Simulation summary

* reaction tmeda* → CH3N(CH3)CH2CHN(CH3)CH3* + H* on Ni/Si-terminated NiSi(010) (axes b < a < c), tmeda: tetramethylethylenediamine: RPBE//rev-vdW-DF2 (remark: not checked against measurements) surface reaction energy ΔE, each adsorbate in its own cell -0.55 eV
* P42/nmc tetragonal Hf₀.₅Zr₀.₅O₂ containing 6.25% titanium on the metal sites, on a (111) polar-phase template at +3% epitaxial strain, in its own energetically favored orientation, one Hf₁₅Zr₁₅Ti₂O₆₄ quasirandom configuration: r2SCAN meta-GGA (remark: the same calculation in r2SCAN+rVV10 missed its lab check; the tetragonal cell is distorted, and is tetragonal only on average) ⟨ε^S⟩, static relative permittivity 45.2, out-of-plane static dielectric constant (constant strain, fourfold axis ~55° from the surface normal) 29.2, ε_min^S (static, smallest principal value) 17.7, median principal value of the static relative permittivity tensor, constant strain 30.6, largest principal static εr at constant strain 87.3
* non-crystalline SiO₂ with 4.1 surface OH groups per square nanometer, reaction O-H* + MoO2Br2 → O-MoO2Br* + HBr at a full inhibitor layer of bis(dimethylamino)dimethylsilane (bound by SiMe2(NMe2)2 + H* → SiC4H12N* + C2H7N; 2.1 per nm²), less one molecule per cell,, at a gas pressure of 10 Pa, in a 1.45 nm² simulation cell: transition-state theory on optB88-vdW//r²SCAN+rVV10 (remark: not checked against measurements; a higher saddle may lie on the way; an unconfirmed saddle; one patch of a glass that a learned potential made; the reference layer relaxed to a lower form; the slab has a lower form; with estimated vibrations) log10 of the net rate per site in s⁻¹ at 250 °C, ignoring competing reactions -0.1, log10 of the net rate per site in s⁻¹ at 400 °C, ignoring competing reactions -0.4, log10 of the net rate per site in s⁻¹ at 550 °C, ignoring competing reactions -0.5
* gallium zinc oxide (amorphous, 5 Ga per 1 Zn), Ga atom (neighbours O at 1.82, 1.86, 1.90 and 1.99 Å; nearest metal Ga at 2.93 Å; 1.94 Å from the defect) at an O vacancy (charge +1; the missing O was bonded to 3 Ga; nearest metals Ga at 1.8 Å, Ga at 1.9 Å, Ga at 2.9 Å, Zn at 3.7 Å and Ga at 3.7 Å): r2SCAN meta-GGA (remark: not checked against measurements; a learned potential made the glass; this method's Ga and In couplings were 30 to 70% too small in two measured radicals; the isotropic part lacks core polarization; this form is never the stable one in HSE06) A_iso(⁶⁹Ga) 206 MHz, smallest-magnitude principal component of the ⁶⁹Ga HFC tensor 192 MHz, ⁶⁹Ga HFC tensor principal value of intermediate magnitude 195 MHz, largest-magnitude principal component of the gallium-69 hyperfine interaction 229 MHz
* gaseous POCl3⁺, doublet, cation of: phosphoryl chloride: ωB97X-D3(BJ) largest ∠Cl–P–O 112 deg
* gaseous Al(OMe), name: methoxoaluminium: binary-encounter-Bethe (BEB) theory on Hartree-Fock orbitals with an ωB97M-V threshold (remark: not checked against measurements) electron-impact ionization rate constant (Maxwellian EEDF, Te = 2 eV) 4.4e-16 m³/s, electron-impact ionization rate constant (Maxwellian EEDF, Te = 3 eV) 2.8e-15 m³/s, electron-impact ionization rate constant (Maxwellian EEDF, Te = 5 eV) 1.4e-14 m³/s, electron-impact ionization rate constant (Maxwellian EEDF, Te = 10 eV) 6.2e-14 m³/s
* gas-phase ion-pair formation e⁻ + BH2(NHMe) → BH(NHMe)⁺ + H⁻ + e⁻: CCSD(T)//ωB97X-D3(BJ) (remark: not checked against measurements) thermochemical onset at 0 K 10.43 eV
* bare Ir(111) surface, Cl atom (in Cl3OW; bonded to W, and to Ir of the surface; Cl-W 2.48 Å, Cl-surface Ir 2.43 Å) of reacted WOCl4 (split into Cl3OW (on Ir) and Cl (on Ir)), areal coverage of 0.98 per square nanometer: RPBE ΔSCF on r²SCAN+rVV10 geometries (remark: not checked against measurements; other products may be lower) BE(Cl 2p3/2) + Φ(adsorbate-free surface) − BE(Cl 2p3/2, Cl bonded to W in WOCl₄ gas) -2.04 eV
* orthorhombic Hf₀.₅Zr₀.₅O₂ thin film between (111)-oriented TiN electrodes, with 5.6 additional oxygen atoms per square nanometer, O atom (bonded to 3 Ti at 2.21 to 2.28 Å and 2 Zr at 2.23 to 2.24 Å; 2.5 Å from the defect's centre; 1.4 Å outside the electrode's outer plane that the polarization points away from) at an O vacancy (3.8 Å into the orthorhombic Hf0.5Zr0.5O2 from the electrode's outer plane that the polarization points away from) in a stack: LAK ΔSCF on r²SCAN geometries (remark: atoms' shifts narrowly missed their lab check; one small model of the interface; the oxide has a head-to-head domain wall) XPS binding-energy shift of O 1s from the same atom's defect-free value 0.28 eV
* isolated H⁰–Ga⁰ atom pair, best candidate found for the electronic ground state: scalar-relativistic r²SCAN E(HOMO) at a distance of 1.2 Å -4.80 eV, E(HOMO) at a distance of 1.3 Å -4.93 eV
* Ru(dmpd) adsorbed on Ru(10-15), dmpd: 2,4-dimethylpentadienyl: r²SCAN+rVV10//rev-vdW-DF2 (remark: the same calculation in rev-vdW-DF2 missed its lab check) formation energy, ΔE_form, using solid Ru, CH₄ gas and H₂ gas as references 4.25 eV
* W substituting for one Si atom in the outermost atomic layer of Si-terminated NbSi₂(10-12), structural relaxation displaces tungsten from the site: BEEF-vdW on rescaled rev-vdW-DF2 geometries (remark: the same calculation in rev-vdW-DF2 missed its lab check on pure metals) W_Si defect formation energy with chemical potentials from solid W and solid Si 3.01 eV, ΔE_seg (this site minus the equivalent site at 4.1 Å depth) 0.60 eV
* Ni segregant at the Ti-terminated Ru(0001)/TiN(111) coincidence interface, solute at the most compressed of the Ru sites, 1.01 nm² of interface per solute, matching 16:13 surface unit cells, rotated 13.9°, TiN at 0.3% and 0.3% strain: r2SCAN meta-GGA (remark: not checked against measurements; an idealized interface, with no sites tried inside the TiN) segregation energy ΔE_seg from a bulk Ru substitutional site (negative if bound) -0.22 eV
* low-density non-crystalline InGaZnO₄ (mass density 5.53 g/cm³), 96 O atoms, undefected host, quenched structure no. 2: r²SCAN with semicore states (remark: such values missed their lab check; a learned potential made the glass) mean abs(C_Q) of O-17 over all sites 3.72 MHz, ¹⁷O QCC C_Q (mean magnitude over the 49 oxygen atoms coordinated to 3 metal centers) 4.63 MHz, ¹⁷O QCC C_Q (mean magnitude over the 47 oxygen atoms coordinated to 4 metal centers) 2.77 MHz
* Mo(110), with half a layer of O in threefold hollows (2×1), reaction aniline → C6H6N* + H* (by C-H scission, with the H going to the surface's O), 1.12 nm² cell, gas at 10 Pa: transition-state theory on optB88-vdW//r²SCAN+rVV10 (remark: r2SCAN+rVV10 missed its lab check on sticking probabilities; the product can fall back, so it assumes a further step that takes 1 s; with estimated vibrations) log10 of the net rate per site in s⁻¹ at 150 °C, ignoring competing reactions -8.5, log10 of the net rate per site in s⁻¹ at 250 °C, ignoring competing reactions -8.7, log10 of the net rate per site in s⁻¹ at 350 °C, ignoring competing reactions -9.6, log10 of the net rate per site in s⁻¹ at 450 °C, ignoring competing reactions -10.3
* pristine W(110), reaction MoCl5 → MoCl4* + Cl* at a full inhibitor layer of C6H6 (bound by C6H6 → C6H5* + ½ H2; 2.7 per nm²), less one molecule per cell,, lateral cell area: 1.48 nm²: r²SCAN+rVV10 (remark: not checked against measurements) reaction energy from the separated reactants to the adsorbed products -5.90 eV
* Br/TiN(100) with 11.2 Br atoms nm⁻² adsorbed on the originally clean surface, reaction 1/2 Br2(g) → Br(surface), lateral cell area of 0.71 nm²: rev-vdW-DF2//r²SCAN+rVV10 (remark: not checked against measurements; a rebuilt layer, which a real surface needn't reach) mean ΔE_rxn from zero up to this coverage -1.36 eV, incremental reaction energy, averaged from 8.4 per nm² up to this coverage -0.52 eV
* decomposition H₂O* → OH* + H* over Si-terminated PtSi(011), indexed with b < a < c: rev-vdW-DF2 (remark: not checked against measurements) surface reaction energy ΔE, each adsorbate in its own cell -1.58 eV
* ScSi(021) slab [Cmcm, No. 63], outer planes as cut: Sc/Sc/Si/Si at depths of 0.0/0.2/1.3/1.8 Å, axes: 4.0 × 9.9 × 3.7 Å: r²SCAN+rVV10//rev-vdW-DF2 (remark: not checked against measurements) vacuum work function 3.24 eV
* Ga₂O₃ (amorphous), Ga atom (bonded to 4 O; to 5 O without the defect; 2.38 Å from the defect) at an O vacancy holding two H (charge +2; as one H on metal and a hydroxyl; the missing O was bonded to 3 Ga; nearest metals Ga at 1.8 Å, Ga at 1.9 Å, Ga at 2.4 Å, Ga at 3.1 Å and Ga at 3.5 Å): LAK on r²SCAN geometries (remark: such values missed their lab check; a learned potential made the glass) ⁷¹Ga quadrupolar coupling constant C_Q 54.1 MHz
* non-crystalline In–Ga–Zn oxide with [In]:[Ga]:[Zn] = 2:2:1, Ga atom (bonded to 4 O at 1.79 to 1.89 Å), undefected host, quenched structure no. 4: HSE06 on r²SCAN geometries (remark: such values missed their lab check; a learned potential made the glass) ⁷¹Ga quadrupolar coupling constant C_Q -13.3 MHz
* Hf₀.₅Zr₀.₅O₂ in the antipolar Pbca structure with a cation-site Sn doping level of 37.5%, cell and ions relaxed to zero stress, single Sn₁₂Hf₁₀Zr₁₀O₆₄ SQS cell: r²SCAN+rVV10 volume per cation site 33.02 Å3
* bare Rh(111) surface, C atom (bonded to H, O and 2 C) of intact adsorbed iPrOH, areal coverage of 1.01 per square nanometer: r²SCAN ΔSCF on r²SCAN+rVV10 geometries (remark: not checked against measurements) core-level C 1s binding-energy shift (relative to C bonded to H, O and 2 C in gaseous iPrOH, after adding the adsorbate-free surface's work function) -0.94 eV, initial-state part of the C 1s shift (relative to C bonded to H, O and 2 C in gaseous iPrOH, after adding the adsorbate-free surface's work function) 1.54 eV, final-state (screening) part of the C 1s shift (relative to C bonded to H, O and 2 C in gaseous iPrOH, after adding the adsorbate-free surface's work function) -2.48 eV
* amorphous In-Ga-Zn oxide (In:Ga:Zn = 3:1:1), H atom (of a hydroxyl; nearest O at 0.997 and 1.75 Å; its O has Ga at 1.85 Å (which has 4 O), In at 2.10 Å (5 O)) at interstitial H (charge -1; as a hydroxyl; nearest metals Ga at 2.5 Å, In at 2.7 Å, In at 3.0 Å, In at 3.0 Å and In at 3.3 Å): HSE06 on r²SCAN geometries (remark: such values missed their lab check, which had only other elements; a learned potential made the glass; it may ionize in a larger cell; metals trap two of the electrons, and in HSE06 such forms are almost never as stable as charge +1; includes a lasting rearrangement of the glass) C_Q (e²qQ/h) of ²H 0.201 MHz, asymmetry parameter η of the electric field gradient tensor 0.12